Calculated properties

WC predicts that AgBiF₄ (I4₁/amd) (remark: doubtful) has a harmonic average of the effective mass of holes over crystal directions of 6.464 m_0.
TASK predicts that BAl3P3As (Pmm2) has a harmonic average of the effective mass of holes over crystal directions of 0.347 m_0.
PBEsol predicts that BaCaScNbO6 (F-43m) (remark: doubtful) has a harmonic average of the effective mass of holes over crystal directions of 1.290 m_0.
SCAN gives spinel Al₂MgSe₄ a harmonic average of the effective mass of holes over crystal directions of 0.639 m_0.
vdW-DF3-opt2 predicts that Bi₂GeSe₄ (R3m) (remark: doubtful: the gap is so narrow that the bands may be inverted) has a harmonic average of the effective mass of holes over crystal directions of 0.310 m_0.
mBJ gives Mg₃O₂Se (Cmc2₁) a harmonic average of the effective mass of holes over crystal directions of 2.309 m_0.
LDA (VWN) gives KPbSb (P63mc) (remark: doubtful: the gap is so narrow that the bands may be inverted) a harmonic average of the effective mass of holes over crystal directions of 0.300 m_0.
PBEsol gives H₆LuRh (R-3m) a harmonic average of the effective mass of holes over crystal directions of 0.197 m_0, a VRH shear modulus G of 50.15 GPa, an isotropic Young's modulus in the Voigt–Reuss–Hill (VRH) scheme of 126.7 GPa, a c11 of 178.9 GPa and a c12 of 49.09 GPa.
AM05 gives CaGeIn4O8 (R3m) a harmonic average of the effective mass of holes over crystal directions of 2.282 m_0.
r2SCAN+D3(BJ) gives Ba2TlIO6 (R-3) a harmonic average of the effective mass of holes over crystal directions of 1.074 m_0.
PBEsol gives La5NaS8 (I-4) (remark: doubtful) a harmonic average of the effective mass of holes over crystal directions of 1.047 m_0.
r2SCAN+rVV10 gives silver metaborate (C2/c) a harmonic average of the effective mass of holes over crystal directions of 1.921 m_0 and a total energy with respect to the C2/m structure of -3.25 meV atom⁻¹.
r2SCAN predicts that Li₂Se₂Sr (P-3m1) has a harmonic average of the effective mass of holes over crystal directions of 0.563 m_0.
SG4 predicts that MgZrIrTl (F-43m) has a harmonic average of the effective mass of holes over crystal directions of 0.495 m_0, a VRH shear modulus G of 37.56 GPa, an isotropic Young's modulus in the Voigt–Reuss–Hill (VRH) scheme of 103.4 GPa, a c11 of 152.6 GPa and a c12 of 132.5 GPa.
PBEsol predicts that Pb3CdS4 (C2/m) has a harmonic average of the effective mass of holes over crystal directions of 0.274 m_0, a VRH shear modulus G of 26.24 GPa, an isotropic Young's modulus in the Voigt–Reuss–Hill (VRH) scheme of 69.07 GPa, a Hill-averaged Poisson ratio of 0.316 and a speed of sound (longitudinal, polycrystalline) of 3.627 km s⁻¹.
r2SCAN predicts that Ca3Se2Te (P-3m1) has a harmonic average of the effective mass of holes over crystal directions of 0.448 m_0, a VRH shear modulus G of 32.23 GPa, an isotropic Young's modulus in the Voigt–Reuss–Hill (VRH) scheme of 78.81 GPa, a c11 of 87.78 GPa and a c12 of 24.13 GPa.
LDA gives Li2SnI6 (R-3) a harmonic average of the effective mass of holes over crystal directions of 0.406 m_0, a VRH shear modulus G of 11.14 GPa, an isotropic Young's modulus in the Voigt–Reuss–Hill (VRH) scheme of 28.38 GPa, a c11 of 41.93 GPa and a c12 of 13.02 GPa.
PBEsol gives Li₂O₄SrTi (I-42m) a harmonic average of the effective mass of holes over crystal directions of 2.729 m_0, a VRH shear modulus G of 40.50 GPa, an isotropic Young's modulus in the Voigt–Reuss–Hill (VRH) scheme of 104.9 GPa, a c11 of 184.5 GPa and a c12 of 55.19 GPa.
PBEsol predicts that HfO₆Pd₂ (P-31m) has a harmonic average of the effective mass of holes over crystal directions of 1.327 m_0, a VRH shear modulus G of 93.79 GPa, an isotropic Young's modulus in the Voigt–Reuss–Hill (VRH) scheme of 246.2 GPa, a c11 of 360.2 GPa and a c12 of 176.8 GPa.
PBEsol gives HgS₂Zn (I-42d) a harmonic average of the effective mass of holes over crystal directions of 0.210 m_0, a VRH shear modulus G of 24.06 GPa, an isotropic Young's modulus in the Voigt–Reuss–Hill (VRH) scheme of 64.70 GPa, a c11 of 89.10 GPa, a c12 of 60.67 GPa and a c13 of 59.54 GPa.
r2SCAN gives AsBa₄Cu₂P (P2/m) (remark: doubtful: two programs disagree under PBEsol) a harmonic average of the effective mass of holes over crystal directions of 1.879 m_0.
mTASK gives BaNb2O6 (Pbam) (remark: doubtful) a harmonic average of the effective mass of holes over crystal directions of 1.879 m_0.
r2SCAN+D3(BJ)-ATM gives Mg2Al2S2Se3 (P-3m1) a harmonic average of the effective mass of holes over crystal directions of 0.587 m_0.
BLYP gives BaCu₂HfS₄ (I222) a harmonic average of the effective mass of holes over crystal directions of 0.653 m_0.
TASK predicts that Li2RbPSe2S2 (Fmm2) has a harmonic average of the effective mass of holes over crystal directions of 1.612 m_0.
HSE06 gives InGa4Sb2P3 (Cm) a harmonic average of the effective mass of holes over crystal directions of 0.154 m_0 and a mixing energy relative to InGa₄Sb₅ and InGa₄P₅ in the Imm2 structure of 45.32 meV atom⁻¹.
PBEsol predicts that CdMg₃STe₃ (R3m) has a harmonic average of the effective mass of holes over crystal directions of 0.373 m_0, a VRH shear modulus G of 13.17 GPa, an isotropic Young's modulus in the Voigt–Reuss–Hill (VRH) scheme of 35.69 GPa, a c11 of 64.14 GPa and a c12 of 34.16 GPa.
MVS predicts that Al₂BaSe₂Te₂ (Cccm) has a harmonic average of the effective mass of holes over crystal directions of 0.713 m_0.
optB86b-vdW predicts that Cu₄O₄SSc₄Se₃ (P4mm) (remark: doubtful) has a harmonic average of the effective mass of holes over crystal directions of 0.580 m_0.
r2SCAN gives AlBeInSe₄ (I-4) a harmonic average of the effective mass of holes over crystal directions of 0.450 m_0, a VRH shear modulus G of 26.95 GPa, an isotropic Young's modulus in the Voigt–Reuss–Hill (VRH) scheme of 67.80 GPa, a c11 of 68.94 GPa, a c12 of 32.73 GPa and a c13 of 36.87 GPa.
PBEsol+D3(BJ) gives AlGaHgSeTe₃ (P1) a harmonic average of the effective mass of holes over crystal directions of 0.187 m_0.
r2SCAN gives AgClSrTe (P4/nmm) a harmonic average of the effective mass of holes over crystal directions of 0.570 m_0.